DFT results

TiNb3C2N2 (space group P3m1)
functional: DFT (PBEsol)
remark: doubtful: it includes the strain energy of another functional's geometry
heat of formation: -0.81 eV atom⁻¹

In6P4AsSb (space group Cm, #8)
functional: DFT (PBE)
heat of formation: -0.19 eV atom⁻¹

HfSnO4 (space group Cmmm, #65)
functional: DFT (PBE)
lattice constant a: 6.847 angstrom
b-axis lattice constant: 6.897 angstrom
unit cell dimension c: 3.223 angstrom

CoNiB2 (001) (space group P2_1/m, #11), 16.0 Å thin film
functional: DFT (PBEsol)
density of electronic states g(E) within roughly 0.2 eV on either side of the Fermi level: 0.484 states/eV per atom